First-principles data

near-interface oxygen vacancy in a-Al2O3/a-InGaZn4O7, layer: amorphous InGaZn4O7, distance from interface 1: 5.0 Å, bonded atoms: 1 Ga + 3 Zn / DFT-HSE06 (remark: one site in one model; a metastable level; includes a wider rearrangement of the stack; this method missed its lab check) / +1/0 trap level above the valence band edge of amorphous InGaZn4O7: 1.20 eV / separation between the amorphous InGaZn4O7 conduction-band edge and the +1/0 trap level, EC − Et: 1.27 eV / +1/0 trap level above the valence band edge of amorphous Al2O3: 0.91 eV / separation between the amorphous Al2O3 conduction-band edge and the +1/0 trap level, EC − Et: 4.53 eV